First-principles data

InAsO4 (space group I-4) by SevenNet-0 (machine-learned potential) -> bulk modulus B 11 GPa
Al3InAsSb3 (space group Cm) by DFT (PBEsol) -> bulk modulus B 55 GPa
Ta3Pd (space group Cmmm) by EAM (force field) (remark: doubtful: it relaxed to a cell whose proportions differ from the given one's by over 8%) -> bulk modulus B 176 GPa
CoAu3 (space group R-3m) by PET-OMat-S (machine-learned potential) -> bulk modulus B 134 GPa
HfTiAg (space group P4/nmm) by DFT (PBEsol) -> bulk modulus B 125 GPa
In2PdNi (space group P4/mmm) by HSE06 hybrid DFT -> bulk modulus B 131 GPa
AlNiCu (space group Imma) by DFT (PBEsol) -> bulk modulus B 164 GPa
BaZnOTe (space group P6_3mc) by MACE-MPA-0+D3(BJ) (machine-learned potential) -> bulk modulus B 49 GPa
PbWF6 (space group R-3) by SevenNet-0 (machine-learned potential) -> bulk modulus B 10 GPa
PtAgCu2 (space group I4/mmm) by PET-MAD-S 1.6 (machine-learned potential) -> bulk modulus B 153 GPa
Cs2Cd2SSe2 (space group C2/m) by DFT (PBEsol) -> bulk modulus B 22 GPa
MgHg2Zn2Se5 (space group I-4m2) by PET-OMAD-S (machine-learned potential) -> bulk modulus B 54 GPa